{"formula": "low-density amorphous structure of InGaZnO4 at 4.75 grams per cubic centimetre", "case": "O atom (bonded to 1 Ga and 3 Zn; to 1 In and 2 Zn without the defect; 3.80 Å from the defect) at interstitial H (charge -1; as a hydroxyl; nearest metals Zn at 2.4 Å, In at 2.7 Å, Ga at 3.0 Å, Zn at 3.4 Å and Zn at 4.0 Å)", "xc": "HSE06 on r2SCAN geometries", "remark": "such values missed their lab check; a learned potential made the glass; metals trap two of the electrons, and in HSE06 such forms are almost never as stable as charge +1; includes a lasting rearrangement of the glass", "¹⁷O NMR quadrupolar coupling parameter C_Q [MHz]": 3.89}